When CsAuMnTe2 (Cmme) (UUD spin structure) is calculated with DFT (PBEsol), the mean nearest-neighbour distance is 2.874 Å.